Relaxed structures from a DFT study of P on Sb's site at the Ga core of the 30° Shockley partial in GaSb (F-43m)

They can include metastable forms and reference structures, such as a clean host or a free molecule. Learned potentials proposed many of the starting structures, and made any amorphous part.

The defect in the dipole's cell (Ga288PSb287), relaxed in r2SCAN:
576
Lattice="23.1983 -21.2788 1.0439 21.9976 21.2788 -0.9209 0 0 17.3492" pbc="T T T"
Sb 13.517 10.183 -0.389
Ga 31.094 11.021 -0.29
Sb 18.61 6.639 -0.198
Sb 26.165 6.623 -0.151
Ga 21.123 7.512 -0.164
Ga 28.672 7.501 -0.2
Sb 28.6 10.149 -0.221
Sb 21.09 10.167 -0.177
Ga 23.598 11.045 -0.17
Ga 16.043 11.058 -0.249
Sb 16.069 13.724 -0.218
Ga 26.096 14.584 -0.163
Sb 23.714 3.086 -0.077
Ga 18.675 3.985 -0.126
Ga 26.209 3.971 -0.104
Sb 23.596 13.701 -0.133
Ga 18.594 14.598 -0.144
Sb 26.122 17.24 -0.084
Sb 18.657 17.256 -0.055
Ga 21.181 18.153 -0.027
Ga 16.463 0.449 0.059
Ga 23.833 0.433 0.053
Sb 14.02 -0.484 0.151
Ga 14.038 -3.148 0.306
Ga 29.064 -3.094 0.263
Sb 31.69 -7.499 0.433
Sb 34.223 -3.87 0.433
Ga 11.612 -6.833 0.503
Ga 34.208 -6.557 0.535
Sb 11.629 -4.219 0.51
Sb 9.09 -7.616 0.654
Ga 6.611 -3.137 0.773
Ga 36.763 -3.014 0.932
Sb 6.651 -0.458 0.935
Ga 4.214 0.477 1.047
Sb 44.593 -0.458 1.182
Ga 42.117 0.448 1.248
Sb 4.566 3.12 1.305
Sb 36.915 -0.361 1.409
Ga 7.121 3.988 1.375
Sb 7.178 6.65 1.478
Ga 37.312 4.065 1.618
Sb 37.294 6.699 1.696
Ga 9.715 7.502 1.691
Sb 12.361 3.045 1.831
Ga 12.256 11.102 1.752
Sb 34.813 3.286 1.851
Ga 14.868 3.977 1.948
Sb 14.814 6.637 1.862
Sb 32.365 10.15 1.86
Sb 17.313 10.179 1.934
Sb 10.369 -0.677 2.005
Ga 29.951 3.98 2.009
Sb 22.382 6.624 2.014
Sb 29.942 6.631 1.97
Ga 17.333 7.519 1.955
Ga 24.885 7.502 2.005
Ga 32.465 7.493 1.98
Sb 24.847 10.156 1.995
Ga 27.346 11.033 1.954
Ga 19.83 11.054 1.989
Sb 19.842 13.712 2.028
Sb 27.335 13.684 1.985
Ga 22.353 14.595 2.047
Sb 32.523 -0.421 2.129
Sb 19.944 3.092 2.067
Sb 27.468 3.087 2.067
Ga 22.447 3.971 2.077
Sb 22.402 17.253 2.136
Ga 24.909 18.149 2.113
Sb 25.135 -0.454 2.212
Ga 20.098 0.442 2.242
Ga 27.627 0.436 2.169
Ga 22.762 -17.266 2.349
Sb 17.611 -0.451 2.289
Ga 12.737 0.437 2.263
Sb 20.259 -18.165 2.382
Sb 22.824 -14.61 2.431
Ga 25.337 -13.725 2.441
Ga 22.827 -6.642 2.441
Sb 22.77 -3.988 2.371
Ga 17.754 -3.105 2.396
Ga 25.273 -3.105 2.375
Ga 17.803 -13.708 2.518
Sb 17.844 -11.061 2.522
Sb 25.366 -11.066 2.473
Ga 20.344 -10.179 2.475
Ga 27.882 -10.184 2.52
Sb 20.325 -7.526 2.457
Sb 27.877 -7.524 2.493
Ga 15.314 -6.666 2.538
Sb 15.274 -4.011 2.484
Sb 30.354 -3.971 2.476
Ga 32.863 -3.04 2.53
Ga 30.393 -6.632 2.575
Ga 10.339 -3.266 2.616
Sb 32.941 -11.095 2.685
Ga 12.848 -10.221 2.666
Sb 12.835 -7.581 2.695
Sb 35.476 -7.496 2.739
Ga 34.791 0.76 2.664
Ga 7.83 -6.722 2.826
Sb 7.845 -4.078 2.887
Ga 38.007 -6.641 2.981
Ga 8.112 0.449 2.995
Sb 38.059 -3.976 3.071
Ga 40.611 -3.122 3.167
Sb 3.049 -0.46 3.22
Ga 0.576 0.455 3.287
Sb 40.88 -0.467 3.401
Ga 38.415 0.406 3.504
Sb 8.432 3.066 3.53
Sb 38.532 3.095 3.732
Ga 10.999 3.884 3.923
Sb 10.995 6.576 3.893
Ga 35.902 7.491 3.862
Sb 13.517 10.183 3.95
Ga 33.633 4.373 3.984
P 33.595 6.76 3.972
Ga 13.516 7.503 4.004
Ga 31.102 11.052 4.02
Sb 18.603 6.632 4.141
Ga 28.64 7.508 4.112
Sb 28.606 10.161 4.108
Ga 16.04 11.067 4.089
Sb 16.058 13.734 4.121
Sb 16.153 3.091 4.161
Sb 31.25 3.147 4.154
Ga 18.668 3.975 4.215
Ga 26.205 3.967 4.228
Sb 26.146 6.622 4.171
Ga 21.117 7.509 4.175
Sb 21.089 10.166 4.159
Ga 23.597 11.048 4.166
Sb 23.606 13.706 4.202
Ga 18.584 14.599 4.2
Ga 26.11 14.592 4.171
Sb 26.158 17.251 4.249
Ga 31.302 0.451 4.309
Sb 23.714 3.084 4.256
Sb 18.638 17.258 4.295
Ga 21.158 18.152 4.318
Sb 21.392 -0.456 4.396
Sb 28.828 -0.429 4.392
Ga 16.295 0.446 4.427
Ga 23.878 0.433 4.372
Sb 23.996 -18.161 4.511
Ga 26.518 -17.262 4.526
Ga 21.504 -3.11 4.529
Sb 13.793 -0.477 4.544
Ga 19.016 -17.271 4.57
Sb 19.072 -14.613 4.645
Sb 26.59 -14.605 4.614
Ga 21.574 -13.722 4.608
Sb 21.597 -11.065 4.639
Ga 24.104 -10.18 4.637
Sb 24.09 -7.523 4.618
Ga 19.061 -6.661 4.627
Ga 26.602 -6.642 4.646
Sb 19.012 -4.004 4.562
Sb 26.552 -3.984 4.567
Ga 14.011 -3.127 4.646
Ga 29.06 -3.08 4.607
Ga 29.116 -13.725 4.68
Sb 29.155 -11.059 4.702
Ga 16.575 -10.221 4.702
Sb 16.566 -7.562 4.69
Sb 14.08 -11.138 4.797
Ga 31.681 -10.176 4.825
Sb 31.697 -7.498 4.768
Ga 11.549 -6.653 4.849
Sb 34.245 -3.872 4.766
Ga 34.218 -6.559 4.868
Sb 11.524 -3.983 4.862
Sb 9.076 -7.58 4.978
Ga 6.671 -3.15 5.105
Ga 36.809 -3.057 5.245
Sb 6.917 -0.482 5.212
Ga 34.882 0.756 5.168
Ga 4.417 0.45 5.338
Sb 44.507 -0.458 5.554
Ga 42.028 0.45 5.633
Sb 4.593 3.109 5.631
Sb 37.159 -0.432 5.688
Ga 7.136 3.98 5.694
Sb 7.189 6.645 5.803
Ga 37.344 4.065 5.924
Sb 34.853 3.268 6.045
Sb 37.305 6.698 5.966
Ga 9.722 7.501 6.022
Ga 32.464 7.499 5.996
Sb 32.363 10.152 6.147
Ga 12.256 11.103 6.09
Sb 12.322 3.026 6.188
Sb 14.8 6.621 6.205
Sb 29.943 6.638 6.24
Ga 14.848 3.954 6.294
Ga 29.94 3.987 6.294
Sb 22.383 6.625 6.35
Ga 17.323 7.51 6.293
Ga 24.886 7.501 6.338
Sb 17.309 10.172 6.267
Sb 24.846 10.154 6.329
Ga 19.828 11.047 6.325
Ga 27.345 11.028 6.285
Sb 27.329 13.678 6.328
Sb 32.753 -0.359 6.416
Sb 19.95 3.092 6.402
Sb 27.46 3.089 6.404
Ga 22.451 3.971 6.414
Sb 19.845 13.706 6.36
Ga 22.357 14.594 6.379
Ga 24.919 18.155 6.436
Ga 20.125 0.442 6.537
Ga 27.577 0.437 6.549
Sb 22.411 17.252 6.461
Sb 17.645 -0.456 6.558
Sb 25.099 -0.457 6.576
Sb 20.242 -18.164 6.725
Ga 22.751 -17.264 6.691
Sb 22.766 -3.99 6.713
Ga 17.757 -3.109 6.719
Ga 25.268 -3.107 6.714
Sb 22.818 -14.608 6.77
Ga 17.81 -13.703 6.806
Ga 25.331 -13.716 6.781
Sb 25.367 -11.058 6.81
Ga 20.346 -10.177 6.812
Sb 20.322 -7.525 6.8
Sb 27.888 -7.513 6.829
Ga 22.824 -6.643 6.781
Sb 15.277 -4.016 6.801
Sb 30.38 -3.948 6.807
Ga 32.894 -3 6.849
Ga 12.569 0.421 6.764
Sb 17.846 -11.058 6.862
Ga 27.885 -10.176 6.859
Ga 15.32 -6.669 6.86
Ga 30.407 -6.615 6.907
Sb 32.943 -11.097 7.02
Ga 12.848 -10.224 6.957
Sb 12.84 -7.587 6.958
Sb 35.471 -7.495 7.08
Ga 10.308 -3.261 7.141
Ga 7.823 -6.732 7.172
Ga 38.001 -6.64 7.331
Sb 7.821 -4.092 7.262
Sb 38.042 -3.974 7.435
Ga 40.588 -3.112 7.518
Sb 3.105 -0.453 7.481
Ga 7.938 0.476 7.501
Ga 0.628 0.456 7.563
Sb 10.291 -0.669 7.753
Sb 40.761 -0.449 7.795
Ga 38.274 0.486 7.941
Sb 8.392 3.089 7.887
Sb 38.506 3.143 8.088
Sb 10.984 6.583 8.235
Sb 33.624 6.668 8.247
Ga 36.107 7.559 8.183
Ga 10.976 3.896 8.273
Ga 33.644 4.017 8.296
Ga 13.51 7.505 8.343
Sb 13.517 10.183 8.286
Ga 31.095 11.019 8.335
Ga 28.67 7.5 8.427
Sb 28.601 10.148 8.44
Ga 16.043 11.058 8.425
Sb 16.171 3.088 8.497
Sb 31.177 3.126 8.477
Ga 18.674 3.985 8.549
Sb 18.609 6.639 8.477
Sb 26.163 6.623 8.497
Ga 21.122 7.512 8.512
Sb 21.09 10.167 8.498
Ga 23.597 11.045 8.503
Sb 16.069 13.724 8.453
Sb 23.595 13.702 8.542
Ga 18.594 14.597 8.531
Ga 26.096 14.584 8.51
Ga 31.403 0.484 8.556
Sb 23.714 3.086 8.595
Ga 26.208 3.972 8.566
Sb 26.121 17.24 8.59
Sb 18.658 17.255 8.62
Ga 21.181 18.154 8.649
Sb 21.342 -0.449 8.746
Sb 28.912 -0.444 8.689
Ga 16.463 0.449 8.733
Ga 23.832 0.433 8.725
Sb 24.007 -18.161 8.838
Sb 14.02 -0.485 8.824
Ga 19.011 -17.266 8.914
Ga 26.529 -17.265 8.85
Sb 26.595 -14.607 8.941
Ga 21.554 -13.724 8.94
Sb 19.004 -3.988 8.901
Sb 26.554 -3.985 8.901
Ga 21.497 -3.102 8.867
Ga 29.065 -3.094 8.938
Sb 19.044 -14.608 8.97
Ga 29.122 -13.735 9.01
Sb 21.595 -11.067 8.976
Sb 29.156 -11.067 9.037
Ga 16.588 -10.186 9.041
Ga 24.103 -10.182 8.975
Sb 16.566 -7.534 9.031
Sb 24.093 -7.525 8.954
Ga 19.06 -6.643 8.967
Ga 26.605 -6.643 8.98
Ga 14.038 -3.148 8.979
Sb 14.093 -11.069 9.129
Sb 31.691 -7.5 9.107
Sb 34.227 -3.872 9.106
Ga 31.679 -10.179 9.16
Ga 11.612 -6.833 9.175
Ga 34.209 -6.559 9.208
Sb 11.629 -4.219 9.183
Sb 9.09 -7.617 9.3
Ga 6.61 -3.137 9.449
Ga 36.773 -3.033 9.604
Sb 6.65 -0.457 9.611
Ga 4.213 0.478 9.722
Sb 44.593 -0.457 9.856
Ga 42.116 0.448 9.92
Sb 4.564 3.12 9.98
Sb 36.933 -0.388 10.083
Ga 7.12 3.987 10.05
Sb 7.175 6.65 10.154
Ga 37.314 4.057 10.299
Sb 37.348 6.694 10.337
Ga 9.713 7.501 10.366
Ga 32.366 7.561 10.446
Ga 12.255 11.1 10.427
Sb 12.361 3.045 10.506
Sb 34.83 3.221 10.497
Sb 14.815 6.637 10.538
Sb 32.348 10.197 10.497
Ga 14.868 3.977 10.624
Sb 29.896 6.631 10.607
Ga 17.335 7.52 10.632
Sb 17.313 10.18 10.609
Ga 27.35 11.031 10.621
Sb 10.368 -0.678 10.68
Sb 19.946 3.094 10.741
Sb 27.466 3.087 10.739
Ga 29.951 3.976 10.675
Sb 22.391 6.626 10.685
Ga 24.899 7.502 10.67
Sb 24.851 10.155 10.665
Ga 19.831 11.054 10.664
Sb 19.842 13.712 10.704
Sb 27.338 13.682 10.656
Ga 22.354 14.595 10.723
Sb 32.517 -0.434 10.805
Ga 27.623 0.434 10.842
Ga 22.449 3.972 10.751
Sb 22.402 17.252 10.811
Ga 24.91 18.149 10.788
Sb 25.132 -0.454 10.885
Ga 12.737 0.436 10.937
Ga 20.099 0.445 10.916
Ga 22.761 -17.266 11.022
Sb 22.77 -3.987 11.044
Ga 25.272 -3.106 11.048
Sb 17.612 -0.449 10.963
Sb 20.257 -18.164 11.055
Sb 22.816 -14.61 11.098
Ga 25.331 -13.727 11.112
Sb 25.363 -11.068 11.146
Ga 20.347 -10.177 11.148
Sb 20.328 -7.524 11.131
Ga 22.829 -6.641 11.114
Ga 17.756 -3.102 11.07
Ga 17.84 -13.708 11.169
Sb 17.849 -11.059 11.196
Ga 27.879 -10.187 11.193
Sb 27.874 -7.528 11.167
Ga 15.315 -6.662 11.211
Ga 30.39 -6.638 11.249
Sb 15.275 -4.008 11.157
Sb 30.351 -3.978 11.15
Ga 32.861 -3.052 11.203
Ga 12.854 -10.223 11.334
Ga 10.34 -3.268 11.289
Ga 34.807 0.708 11.335
Sb 32.94 -11.096 11.359
Sb 12.837 -7.581 11.368
Sb 35.476 -7.498 11.413
Ga 7.838 -6.736 11.489
Sb 7.848 -4.088 11.557
Ga 38.009 -6.651 11.657
Sb 38.064 -3.989 11.746
Ga 8.111 0.448 11.671
Ga 40.613 -3.125 11.842
Sb 3.048 -0.461 11.895
Ga 0.574 0.455 11.961
Sb 40.887 -0.47 12.076
Ga 38.421 0.395 12.179
Sb 8.431 3.065 12.205
Sb 38.536 3.086 12.409
Ga 36.106 7.558 12.524
Ga 10.998 3.884 12.598
Sb 10.994 6.575 12.568
Sb 13.517 10.183 12.625
Ga 33.626 4.17 12.66
Sb 33.586 6.777 12.653
Ga 13.516 7.503 12.679
Ga 31.098 11.047 12.695
Sb 16.154 3.092 12.836
Sb 31.209 3.09 12.83
Sb 18.611 6.633 12.816
Sb 26.152 6.623 12.844
Ga 28.645 7.515 12.785
Sb 21.094 10.166 12.834
Sb 28.603 10.164 12.783
Ga 23.603 11.045 12.841
Ga 16.04 11.065 12.766
Sb 16.058 13.732 12.8
Ga 26.116 14.588 12.846
Sb 23.717 3.088 12.93
Ga 18.67 3.977 12.89
Ga 26.209 3.968 12.903
Ga 21.129 7.509 12.85
Sb 23.61 13.703 12.877
Ga 18.585 14.598 12.876
Sb 26.161 17.248 12.924
Ga 23.881 0.437 13.047
Ga 31.275 0.409 12.984
Sb 18.638 17.256 12.972
Ga 21.158 18.152 12.994
Sb 28.805 -0.456 13.065
Sb 21.395 -0.449 13.071
Ga 16.296 0.447 13.102
Sb 23.994 -18.16 13.185
Ga 19.018 -17.271 13.245
Ga 26.517 -17.263 13.201
Sb 19.019 -3.991 13.236
Sb 26.542 -3.996 13.241
Ga 21.51 -3.102 13.203
Sb 13.794 -0.476 13.219
Sb 19.076 -14.613 13.32
Sb 26.583 -14.605 13.288
Ga 21.575 -13.725 13.283
Sb 21.595 -11.067 13.314
Ga 24.101 -10.184 13.312
Sb 24.086 -7.528 13.293
Ga 26.596 -6.651 13.32
Ga 19.076 -6.644 13.301
Ga 14.011 -3.126 13.321
Ga 29.048 -3.1 13.282
Ga 29.11 -13.725 13.355
Sb 29.152 -11.061 13.377
Ga 16.604 -10.182 13.376
Sb 16.583 -7.533 13.365
Sb 31.695 -7.5 13.443
Sb 34.244 -3.877 13.442
Sb 14.119 -11.087 13.471
Ga 31.679 -10.178 13.5
Ga 11.551 -6.656 13.523
Ga 34.217 -6.563 13.543
Sb 11.525 -3.985 13.536
Sb 9.078 -7.584 13.652
Ga 6.676 -3.162 13.779
Ga 34.896 0.703 13.848
Ga 36.814 -3.077 13.92
Sb 6.918 -0.489 13.887
Ga 4.418 0.447 14.012
Sb 44.507 -0.458 14.23
Ga 42.029 0.45 14.311
Sb 4.594 3.107 14.306
Sb 37.179 -0.458 14.365
Ga 7.135 3.98 14.368
Sb 7.187 6.645 14.477
Ga 37.342 4.062 14.593
Sb 37.357 6.698 14.67
Ga 9.72 7.501 14.696
Sb 34.873 3.201 14.752
Ga 12.255 11.103 14.765
Sb 12.322 3.026 14.863
Sb 14.802 6.621 14.879
Ga 32.36 7.571 14.883
Sb 17.31 10.171 14.943
Sb 32.345 10.205 14.862
Ga 14.848 3.954 14.968
Ga 29.942 3.98 14.979
Sb 22.396 6.626 15.029
Sb 29.889 6.635 14.952
Ga 17.326 7.509 14.967
Ga 24.903 7.5 15.023
Sb 24.85 10.153 15.007
Ga 19.83 11.047 14.999
Ga 27.349 11.026 14.967
Sb 19.847 13.705 15.035
Sb 27.332 13.676 15.006
Sb 32.744 -0.376 15.086
Sb 19.953 3.094 15.077
Sb 27.459 3.087 15.08
Ga 22.454 3.972 15.089
Ga 22.359 14.593 15.053
Sb 22.413 17.251 15.136
Ga 24.92 18.154 15.11
Sb 17.647 -0.454 15.234
Ga 20.127 0.444 15.213
Ga 27.574 0.434 15.224
Sb 25.096 -0.458 15.251
Sb 20.242 -18.163 15.402
Ga 22.751 -17.264 15.367
Sb 22.766 -3.989 15.388
Ga 17.758 -3.106 15.394
Ga 25.267 -3.109 15.389
Ga 12.57 0.42 15.439
Sb 22.811 -14.608 15.451
Ga 17.848 -13.705 15.504
Ga 25.325 -13.718 15.459
Sb 17.851 -11.056 15.537
Sb 25.364 -11.06 15.485
Ga 20.348 -10.176 15.489
Ga 27.882 -10.178 15.534
Sb 20.325 -7.523 15.475
Sb 27.884 -7.517 15.504
Ga 15.322 -6.665 15.536
Ga 22.826 -6.643 15.457
Sb 15.278 -4.012 15.477
Sb 30.374 -3.956 15.481
Ga 32.888 -3.012 15.524
Ga 12.853 -10.226 15.64
Sb 12.841 -7.586 15.634
Ga 30.404 -6.622 15.582
Sb 32.942 -11.097 15.695
Sb 35.47 -7.496 15.756
Ga 10.309 -3.263 15.816
Ga 7.831 -6.747 15.856
Sb 7.825 -4.103 15.941
Ga 38 -6.641 16.01
Sb 38.039 -3.976 16.118
Ga 40.586 -3.112 16.194
Sb 3.105 -0.454 16.155
Ga 0.629 0.456 16.239
Ga 7.939 0.474 16.174
Sb 10.291 -0.671 16.427
Sb 40.762 -0.449 16.473
Ga 38.276 0.488 16.62
Sb 8.392 3.088 16.56
Sb 38.506 3.146 16.761
Ga 10.976 3.896 16.947
Sb 10.984 6.583 16.909
Ga 36.105 7.558 16.862
Ga 33.643 4.02 16.971
Sb 33.624 6.67 17.035
Ga 13.51 7.505 17.016
Ga 31.403 0.482 17.227
Sb 16.172 3.088 17.171
Sb 31.178 3.124 17.159
Sb 21.342 -0.45 17.422
Sb 28.912 -0.445 17.362
Sb 24.008 -18.161 17.514
Ga 26.53 -17.265 17.525
Ga 21.497 -3.102 17.543
Ga 19.012 -17.264 17.593
Sb 26.595 -14.608 17.616
Ga 21.556 -13.724 17.631
Sb 24.093 -7.525 17.631
Ga 19.06 -6.643 17.641
Sb 19.004 -3.988 17.576
Sb 26.554 -3.986 17.576
Sb 19.047 -14.608 17.676
Ga 29.123 -13.735 17.685
Sb 21.596 -11.067 17.654
Sb 29.155 -11.067 17.712
Ga 16.587 -10.186 17.714
Ga 24.103 -10.182 17.652
Sb 16.566 -7.534 17.706
Ga 26.605 -6.643 17.656
Sb 14.093 -11.07 17.812
Ga 31.679 -10.178 17.836
